vdW-DF-cx gives the hafnium tin oxide HfSnO₃ (R3̄, #148) an exfoliation energy normalised by in-plane area of 13.4 meV/Å^2.
B3LYP-D3(BJ) saddle energies with OrbMol vibrations in transition-state theory and a hole-coating simulation predicts that B(tBu)(SMe)2, 280 °C has a log10 of the dose required to coat the hole (Pa·s) of 6.21.
r2SCAN+rVV10 predicts that CdBiO₂Br (P2₁/m, #11) has a formation energy per atom of -1.31 eV atom⁻¹.
r2SCAN+rVV10 gives Zr2Nb2Pb2C3 (P-3m1) (no spin) a mean atomic volume of 16.9 Å³ per atom.